compound & symmetry & method & atomic volume [Å3/atom] \\
\hline
monoclinic Fe$_{7}$Ge$_{3}$ & C2/m, #12 & r2SCAN & 12.6 \\